Computed values

At the DFT-PBEsol level, orthorhombic RuCo2Cu4Au2 (Immm, orthorhombic) shows a net spin moment of 0.54 Bohr magnetons per atom. According to r²SCAN+SOC, a neutral Au-on-Ge antisite (site 2 of 3) in Ca2Ir3AuGe4 (P-4m2) (30-atom cell) (remark: doubtful: the average over energy may be far from the value at the Fermi level itself, and can even change the other way) has a DOS within ~0.4 eV of EF of 0.536 states/eV per atom. According to DFT-PBEsol, orthorhombic Au8AgIn2 (Immm, orthorhombic) has a DOS within ~0.4 eV of EF of 0.323 states/eV per atom. According to DFT (r2SCAN), AgInTe4 (P-1) has a Voigt–Reuss–Hill shear modulus of 13.09 GPa, a Young's modulus (Voigt–Reuss–Hill average) of 33.92 GPa, a VRH Poisson's ratio of 0.296, an aggregate compressional wave velocity VP of 2.610 km s⁻¹, a speed of sound (shear waves, polycrystal) of 1.406 km s⁻¹ and a ΘD (elastic) of 149.3 K. According to PBEsol+DMFT, tetragonal FeSn4(101) (P4/mcc, tetragonal) (thickness t = 4.2 Å) has a largest screened d-shell local moment in the paramagnetic phase of 1.310 μ_B, a largest instantaneous d-electron local moment of 2.062 μ_B and a quasi-particle mass in units of the bare band mass of 2.462. According to DFT-PBEsol, rhombohedral KNa2YCl6 (R-3, rhombohedral) (remark: doubtful) has a me* of 3.71 m_e. At the DFT (r2SCAN) level, monoclinic Zr2Ta3Si4 (P2_1/c, monoclinic) shows an E_form of -0.87 eV per atom. According to r²SCAN+rVV10, tetragonal Ti2CrRh(110) (P4/mmm, tetragonal) (thickness t = 4.2 Å) has a DOS within ~0.2 eV of EF of 1.377 states/eV per atom. At the vdW-DF-C09 level, orthorhombic BaCuSn2(001) (Cmcm, orthorhombic) (thickness t = 4.6 Å) shows an E_vac − EF of 3.17 eV. At the r²SCAN+D4 level, orthorhombic KLiO(001) (Cmce, orthorhombic) (thickness t = 12.8 Å) shows an electron affinity (EA) of 1.77 eV. At the hybrid DFT (HSE06) level, tetragonal SrNi4Ga2(101) (I4/mcm, tetragonal) (thickness t = 13.1 Å) (remark: doubtful: it includes the strain energy of another functional's geometry) shows a γ_surf of 1.21 J/m². At the DFT (LDA) level, a Br dopant on an I site in monoclinic Cd2P3I (C2/c, monoclinic) (on 1 of 6 sublattice sites) (remark: doubtful: it includes the strain energy of another functional's geometry) shows a substitution energy of -0.34 eV. At the EAM (force field) level, tetragonal Mg2CuAl(110) (P4mm, tetragonal) (thickness t = 6.4 Å) shows a γ_surf of 0.69 J/m². At the HSEsol level, tetragonal Ti3NiAgAl (I4/mmm, tetragonal) (remark: doubtful: it includes the strain energy of another functional's geometry) shows a ΔH_mix relative to Ti3Ni2Al (P4/mmm) and Ti3Ag2Al (P4/mmm) of 93.69 meV per atom. At the DFT-PBEsol level, hexagonal Hf4AlC2Se (P-6m2, hexagonal) shows a DOS within ~0.4 eV of EF of 0.245 states/eV per atom. According to PET-OMat-S (machine-learned potential), a Ti dopant on an Y site in ThSi2-type YSi2 (I4_1/amd, tetragonal) (on 1 of 10 sublattice sites) has a substitution energy of 1.78 eV. At the hybrid DFT (HSE06) level, tetragonal ordered Nb2W2.5Mo0.5(101) (P4/mmm, tetragonal) (thickness t = 12.5 Å) (remark: doubtful: it includes the strain energy of another functional's geometry) shows a γ_surf of 3.72 J/m². According to SevenNet-0 (machine-learned potential), a neutral Co antisite on the Pt site (site 1 of 5) in tetragonal MoCoPt14 (P4/mmm, tetragonal) (32-atom cell, μi = μi(pure element)) has a defect formation energy of -0.33 eV. At the DFT (r2SCAN) level, a neutral Ba antisite on the Mg site in tetragonal Ba2SrMgO (P4/mmm, tetragonal) (30-atom cell, μi = μi(pure element)) shows a defect formation energy of 1.54 eV. At the PET-OMAD-S (machine-learned potential) level, a neutral Y vacancy (18-fold site) in YNi2Al3 (P6/mmm) (36-atom cell, from the pure elements) shows a defect formation energy of 3.83 eV. At the LAK level, a neutral Fe antisite on the Mg site in tetragonal MgRuFeP2 (I-4m2, tetragonal) (25-atom supercell) (remark: doubtful) shows a DOS within ~0.4 eV of EF of 0.462 states/eV per atom, a spin polarisation of the electronic states near the Fermi level of -12.21 %, a cell spin magnetic moment of 5.858 μ_B and a largest atomic spin magnetic moment of 3.361 μ_B. At the DFT (r2SCAN) level, an Al dopant on an In site in tetragonal InGa4BAs6 (P-4m2, tetragonal) (on 1 of 4 sublattice sites) shows a lattice parameter a of 3.924 Å, a unit-cell parameter c of 16.97 Å, an average distance from the dopant site to its 4 nearest neighbors of 2.439 Å and a relative variation of the volume per atom of -0.986 %. According to r²SCAN+D3(BJ), a Cl dopant on a Se site (site 4 of 7) in trigonal ordered HfSe1.75Te0.25 (P3m1, trigonal) (on 1 of 21 sublattice sites) has a substitution energy of -0.31 eV. At the DFT (r2SCAN) level, orthorhombic ordered Cs0.5Rb0.5Li2As (Pmm2, orthorhombic) shows a lattice parameter a of 4.471 Å, a b lattice parameter of 7.022 Å and a unit-cell parameter c of 6.625 Å.